First-principles data

Crystal	Case	Method	Wiberg bond index of the Si–O bond to the leaving group	IAO charge on the central Si atom [e]	Intrinsic atomic orbital (IAO) charge of the departing oxygen [e]	Wiberg index of the developing Si···F bond
first transition state in the aqueous cleavage of the Si-O bond of SiF3-OAl(OH)2(H2O) (a cluster model of a silicate of Al) by HF2⁻	3 further explicit waters, etchant at 1 mol/L, associative path; at this point: Si-F forms	ωB97M-V/SMD//B3LYP-D4	0.88	2.07	-1.06	0.14